Ga2NP in P3m1, -3% biaxial strain in the (0001) plane, other dimensions held by PBE => theoretical energy band gap 0.00 eV